First-principles data

formula  symmetry  theory  result
SnCSi6  I212121, #24  DFT-r2SCAN  average distance from Sn to its 4 nearest neighbors 2.546 Å
Ni6Au2Sn7Pb5  Pm  DFT-r2SCAN  average distance from Sn to its 4 nearest neighbors 2.726 Å; average distance from Pb to its 4 nearest neighbors 2.767 Å